Computed values

formula, symmetry, case, functional, volume [Å³/atom]
MgCd2Te3, Imm2, -, SCAN, 34.3
Fe2WMoO8, P2, +0.8% biaxial strain in the (010) plane, PET-OMat-S (machine-learned potential), 11.8